First-principles data

compound & symmetry & system & method & remark & total reaction energy per atom removed [eV] \\
\hline
fluorinated α-Al2O3(0001), with 15.3 F per nm² & - & reaction Al* + 3 F* + Al(CH3)3(g) → Al vacancy + AlF2(CH3)(g) + AlF(CH3)2(g) at a top Al atom (originally bonded to 3 O and 3 F), 1.37 nm² cell & r2SCAN+rVV10 & this method missed its lab check on which materials etch & 4.45 \\
CuCl2 (bulk) & C2/m & etch reaction CuCl2(s) + en(g) → CuCl2(en)(g) (en = ethylenediamine) & HSE06-D3(BJ)//r2SCAN+rVV10 & only r2SCAN+rVV10 has a lab check's verdict & 0.19 \\
CuO(111) at zero adsorbate coverage & - & reaction Cu* + 2 Hhfac(g) → Cu vacancy holding 2 H + Cu(hfac)2(g) at a top Cu atom (originally bonded to 3 O), 1.39 nm² cell & rev-vdW-DF2//r2SCAN+rVV10 & r2SCAN+rVV10 missed its lab check on which materials etch; another spin state is close in energy; its electronic state is in doubt; r2SCAN+rVV10 distorts this crystal's cell & -0.57 \\
bare beta-Ga2O3(010) & - & reaction Ga* + 3 HCl(g) + TMEDA(g) → Ga vacancy holding 3 H + GaCl3(TMEDA)(g) (TMEDA = tetramethylethylenediamine) at a top Ga atom (originally bonded to 3 O), 1.37 nm² cell & ωB97M-V//r2SCAN+rVV10 & not checked against measurements; the surface is metastable, as it has a lower form & -5.60 \\
LaCl3 (10-10) surface & - & reaction La* + 3 Cl* + 2 CH4(g) → La vacancy + LaCl(CH3)2(g) + 2 HCl(g) at a top La atom (originally bonded to 8 Cl), 1.96 nm² cell & HSE06-D3(BJ)//r2SCAN+rVV10 & r2SCAN+rVV10 missed its lab check on which materials etch & 10.56 \\
amorphous HfF4 & - & reaction Hf* + 4 F* + HI(g) → Hf vacancy + HfF3I(g) + HF(g) at a top Hf atom (originally bonded to 6 F), 1.39 nm² cell & rev-vdW-DF2//r2SCAN+rVV10 & r2SCAN+rVV10 missed its lab check on which materials etch; one site of one small amorphous model & 2.59 \\
NiCl2 (bulk) & R-3m & etch reaction NiCl2(s) + H2O(g) → NiCl(OH)(g) + HCl(g) & RPBE//r2SCAN+rVV10 & only r2SCAN+rVV10 has a lab check's verdict & 1.63 \\
bare wurtzite ZnO(10-10) & - & reaction Zn* + 2 Hdmae(g) → Zn vacancy holding 2 H + Zn(dmae)2(g) (dmae = 2-dimethylaminoethoxide) at a top Zn atom (originally bonded to 3 O), 1.34 nm² cell & RPBE//r2SCAN+rVV10 & r2SCAN+rVV10 missed its lab check on which materials etch & -0.06 \\
ScF3(100), fivefold site & - & reaction Sc* + 3 F* + NH3(g) → Sc vacancy + ScF3(NH3)(g) at a top Sc atom (originally bonded to 5 F), 1.62 nm² cell & r2SCAN+rVV10 & not checked against measurements; the vacancy's form may be peculiar to r2SCAN+rVV10 & 3.90 \\
ZrO2(-111) (monoclinic, fluorinated surface, 18.0 F/nm²) & - & reaction Zr* + 4 F* + 3 SiCl4(g) → Zr vacancy + ZrFCl3(g) + 3 SiFCl3(g) at a top Zr atom (originally bonded to already come out onto the surface, 6.4 Å from its site, and has 6 F), in a rebuilt form of the surface, 1.33 nm² cell & HSE06-D3(BJ)//r2SCAN+rVV10 & r2SCAN+rVV10 missed its lab check on which materials etch; the surface has many rebuilt forms, and lower ones may exist; the surface is metastable, as it has a lower form & 1.59 \\
MgF2 (110) surface & - & reaction Mg* + 2 F* + 2 PMe3(g) → Mg vacancy + MgF2(PMe3)2(g) at a top Mg atom (originally bonded to 5 F), 1.58 nm² cell & rev-vdW-DF2//r2SCAN+rVV10 & not checked against measurements & 3.70 \\
chlorinated (-111) facet of m-HfO2 carrying 9.2 Cl per square nanometre & - & reaction Hf* + 4 Cl* + 4 C2H6(g) → Hf vacancy + Hf(C2H5)4(g) + 4 HCl(g) at a top Hf atom (originally bonded to 4 O and 3 Cl), 1.31 nm² cell & RPBE//r2SCAN+rVV10 & r2SCAN+rVV10 missed its lab check on which materials etch; includes the strain of a crowded layer; may include a rearrangement of the surface & 6.81 \\